- V_O near the interface of m-HfO2 (001) over amorphous SiO2, 3.5 Å into monoclinic HfO2 from interface 2, site bonded to 3 Hf: TASK (remark: one site in one model; shallow levels aren't counted; the defect moves or rebonds away from this site; a nearby site is lower; a lower state of another sort isn't counted) q_stable at EF = E_VBM of monoclinic HfO2 2 e, q_stable (EF at CBM of m-HfO2) -2 e